LaPtO3 (lanthanum platinum oxide) (C2/m, #12) by r2SCAN meta-GGA → elastic tensor component C46 -11.9 GPa
Y4GaTeS2 (P2/m) by r2SCAN meta-GGA → elastic tensor component C44 60.3 GPa, elastic tensor component C55 56.6 GPa, elastic tensor component C66 47.6 GPa, elastic tensor component C15 -15.3 GPa, elastic tensor component C25 23.4 GPa, elastic tensor component C35 9.3 GPa
Ca3CuRhO6 (calcium copper rhodium oxide) (C2/c, #15) by r2SCAN meta-GGA → elastic tensor component C44 54.8 GPa, elastic tensor component C55 72.8 GPa, elastic tensor component C66 54.5 GPa, elastic tensor component C15 16.3 GPa, elastic tensor component C25 -4.6 GPa, elastic tensor component C35 -5.8 GPa
Sc3AuO (P4/mbm) by r2SCAN meta-GGA → elastic tensor component C11 237 GPa, elastic tensor component C12 65.6 GPa, elastic tensor component C13 79.0 GPa, elastic tensor component C33 210 GPa, elastic tensor component C44 81.2 GPa, elastic tensor component C66 72.0 GPa
YFeNi (Imma) by r2SCAN meta-GGA → elastic tensor component C44 58.6 GPa, elastic tensor component C55 46.2 GPa, elastic tensor component C66 34.6 GPa
Y6SbTe3S2 (C2/m, #12) by r2SCAN+rVV10 → elastic tensor component C46 25.1 GPa
Y-Co-Ga compound Y2CoGa (Amm2, #38) by r2SCAN meta-GGA → elastic tensor component C44 7.5 GPa, elastic tensor component C55 32.8 GPa, elastic tensor component C66 47.4 GPa
Ni-Pd-Au compound Ni4PdAu (F-43m, #216) by r2SCAN meta-GGA → elastic tensor component C11 274 GPa, elastic tensor component C12 155 GPa, elastic tensor component C44 87.3 GPa